Calculated properties

A gain peak (mostly the symmetric C-H stretch of CH3 bonded to N) in the infrared difference spectrum (after less before, reacting groups only, field normal to the surface, 20 cm-1 line width) of the step O-H* + Mo(NMe2)4 → O-Mo(NMe2)3* + HNMe2 on α-cristobalite SiO2(101) surface with 4.9 single silanol groups per nm² (cell covering 1.6 square nanometres) was studied in r²SCAN+rVV10 (remark: such values missed their lab check in r2SCAN+rVV10; the product may have lower forms), where its vibrational frequency in the harmonic approximation equals 2957 cm^-1.
Within r²SCAN+rVV10, the band of the wag of NH2 bonded to Si (the higher in wavenumber of 2 such; one mode per cell) at the reacting site after the step N-H* + SiMe3(NMe2) → N-SiMe3* + HNMe2 on NH2/NH-terminated amorphous Si3N4 (4.3 NH2/nm², 4.3 NH/nm²) (cell covering 1.2 square nanometres) (remark: such values missed their lab check in r2SCAN+rVV10; one small patch, and a learned potential made the glass; the product may have lower forms) is found to have a vibrational frequency in the harmonic approximation of 735 cm^-1.
Within PBEsol, the band of the antisymmetric C-H stretch of CH3 bonded to Ru (2 modes per cell) at the reacting site after the step Pt(MeCp)Me3 → Pt(MeCp)Me2* + Me* on ruthenium(0001) carrying a quarter monolayer of oxygen in hcp hollows, (2×2) (cell covering 1.0 square nanometres) (remark: such values missed their lab check in r2SCAN+rVV10; the product may have lower forms) is found to have a harmonic vibrational frequency (intensity-weighted average) of 3014 cm^-1.
The band of the wag of SiH2 bonded to two O (mixed with the Si-O stretch of OH bonded to Si; one mode per cell) at the reacting site after the step O-SiH3* + H2O → O-SiH2(OH)* + H2 (earlier: SiH3(NiPr2) binds at O-H and loses NiPr2 as HNiPr2) on a-InGaZnO4 surface at a coverage of 6.9 OH/nm² (cell covering 1.2 square nanometres) was studied in rev-vdW-DF2 (remark: such values missed their lab check in r2SCAN+rVV10; one small patch, and a learned potential made the glass; the product may have lower forms), where its vibrational frequency in the harmonic approximation equals 906 cm^-1.
B at the Si position paired with Mg at the Si position (BSi–MgSi) in 4H-silicon carbide (space group P63mc) (4H polytype, charge 0, C1 symmetry, local vibrational mode: the 3rd highest of 3, mostly of atoms other than the defect's B, in a phonon gap) was studied in r²SCAN (remark: its lab check passed, but had no case like this; the ground state's spin is unsure), where its vibrational frequency in the harmonic approximation equals 670 cm^-1, its ω_harm (defect B: ¹¹B → ¹⁰B) equals 673 cm^-1 and its ω_harm (one ¹²C → ¹³C, 1.67 Å from defect B) equals 661 cm^-1.
Within r²SCAN, Se at the S position paired with a H interstitial defect (Se_S–H_i) in 2H-molybdenum disulfide (space group P63/mmc) (2H polytype, at the measured lattice, charge -1, Cs symmetry, local vibrational mode: the highest of 3, mainly a stretch of S-H) (remark: rough, as the stretch pulls hard on its neighbours) is found to have a vibrational frequency in the harmonic approximation of 1777 cm^-1, a wavenumber ν̃ in the harmonic approximation for ²H on the defect's H site of 1271 cm^-1 and a harmonic wavenumber ω for ³⁴S labelling of a single ³²S site at a distance of 1.44 Å from the defect H atom of 1776 cm^-1.
Within PBEsol, the band of the bend of SiH bonded to three Si (2 modes per cell) beside the reacting site before the step SnH4(g) → SnH3* + H* (at two bonded surface atoms (bare Si and bare Si)) on otherwise H-covered Si(110) (1.3 nm² cell) is found to have a harmonic vibrational frequency (intensity-weighted average) of 589 cm^-1.
N at the O position paired with N at the O position (NO–NO) in theta-alumina (charge +2, at a 3-fold site of O, Ci symmetry, local vibrational mode: the only one, mainly a stretch of N-N) was studied in PBEsol at r²SCAN's lattice (remark: its lab check passed, but had no case like this), where its vibrational frequency in the harmonic approximation equals 1489 cm^-1.
Within RPBE at r²SCAN's lattice, a F interstitial defect paired with a F interstitial defect (F_i–F_i) in wurtzite gallium nitride (space group P63mc) (charge -1, Cs symmetry, local vibrational mode: the highest of 4 found about its light atoms, in a phonon gap) (remark: its lab check passed, but had no case like this) is found to have a vibrational frequency in the harmonic approximation of 474 cm^-1.
Al at the Zn position (AlZn) in zincblende zinc telluride (charge +1, Td symmetry, local vibrational mode: the only one, 3-fold degenerate) was studied in PBEsol at r²SCAN's lattice, where its harmonic vibrational frequency (64-site supercell, single k-point) equals 292 cm^-1.
A gain peak (mostly the antisymmetric P-H stretch of PH2 bonded to Ge) in the infrared difference spectrum (after less before, reacting groups only, field normal to the surface, 20 cm-1 line width) of the step PH3(g) → PH2* + H* (at the two atoms of one dimer (bare Ge and bare Ge)) on germanium (001) (clean, 2x1 reconstruction) (cell covering 2.6 square nanometres) was studied in r²SCAN+rVV10 (remark: the product may have lower forms), where its vibrational frequency in the harmonic approximation equals 2360 cm^-1.
Within r²SCAN+rVV10, the band of the rock of CH3 bonded to N (the 3rd highest in wavenumber of 4 such; one mode per cell) at the reacting site before the step NMe2* → NMe* + CH3* (earlier: NMe2 is adsorbed alone) on pristine Mo(110) (cell covering 1.1 square nanometres) (remark: such values missed their lab check in r2SCAN+rVV10) is found to have a vibrational frequency in the harmonic approximation of 1072 cm^-1 and a harmonic wavenumber with deuterium substituted for hydrogen of 826 cm^-1.